Computed values

BaAu2GaGe (P4/nmm), (100) surface, 6.9 Å film | DFT (r2SCAN) | ⟨dNN⟩ 2.744 Å | slab thickness d between the centres of the outermost atoms 4.954 Å | shortest interatomic distance 2.520 Å